First-principles data

GGA-PBEsol gives an intermetallic CoAl$_{5}$(10$\bar{1}$0) slab (#164) (slab thickness = 9.7 Å) a surface energy of 1.2 J m⁻².
EAM (force field) predicts that the (010) surface of Co3NiCu3 (Imm2) (7.0 Å film) has a surface energy of 1.8 J m⁻².
SevenNet-l3i5 (machine-learned potential) gives the (11$\bar{2}$0) face of potassium osmium fluoride KOsF$_{6}$ (#148) (slab thickness = 7.5 Å) (remark: doubtful) a surface energy of 0.1 J m⁻².
GGA-PBEsol predicts that an intermetallic Ti$_{2}$Pd$_{2}$Sn(10$\bar{1}$1) slab (#166) (slab thickness = 7.4 Å) has a surface energy of 1.8 J m⁻².
SevenNet-l3i5 (machine-learned potential) gives an intermetallic FeGa$_{2}$Al$_{6}$(10$\bar{1}$0) slab (#189) (slab thickness = 18.2 Å) a surface energy of 0.6 J m⁻².
r²SCAN predicts that an intermetallic La$_{3}$Bi$_{7}$(0 1 0) slab (#65) (slab thickness = 13.1 Å) has a surface energy of 0.5 J m⁻².
r²SCAN gives a Bi$_{2}$S$_{2}$Se(0 1 0) slab (#71) (slab thickness = 13.8 Å) a surface energy of 0.2 J m⁻².
r²SCAN predicts that a scheelite-type EuMoO$_{4}$(0 0 1) slab (slab thickness = 5.8 Å) has a surface energy of 0.6 J m⁻².